Calculated properties

PET-MAD-S 1.6 (machine-learned potential) run on Al8P3As2Sb3 (space group P3m1) (remark: without LO-TO splitting) finished: highest optical phonon frequency at Γ = 445 1/cm
GGA-PBEsol run on CaCdF4 (space group Cmmm) (remark: without LO-TO splitting) finished: highest optical phonon frequency at Γ = 444 1/cm
GGA-PBE run on Tl2Te5 (space group I4/m) (remark: without LO-TO splitting) finished: highest optical phonon frequency at Γ = 143 1/cm
PET-OMat-S (machine-learned potential) run on IrIn (space group Pm-3m), +1% biaxial strain parallel to (001) (remark: without LO-TO splitting) finished: highest optical phonon frequency at Γ = 153 1/cm
PET-MAD-S 1.6 (machine-learned potential) run on In4PSb3 (space group Pmm2) (remark: without LO-TO splitting) finished: highest optical phonon frequency at Γ = 289 1/cm
GGA-PBEsol run on AuNi2 (space group Immm) (remark: without LO-TO splitting) finished: highest optical phonon frequency at Γ = 234 1/cm
LDA run on TiSnS4 (space group P-3m1) (remark: without LO-TO splitting) finished: highest optical phonon frequency at Γ = 376 1/cm
r²SCAN run on GeSiO4 (space group P2), -1.5% uniaxial strain parallel to [001] (remark: without LO-TO splitting) finished: highest optical phonon frequency at Γ = 1117 1/cm